Computed values

Within BEEF-vdW on rescaled rev-vdW-DF2 geometries, Ag in place of one Ti atom 0.2 Å below the Si/Ti-terminated Ti5Si3(0001) surface (remark: the same calculation in rev-vdW-DF2 missed its lab check on pure metals) is found to have an E_sub (Ag replacing Ti, solid Ag and Ti as references) of 0.64 eV.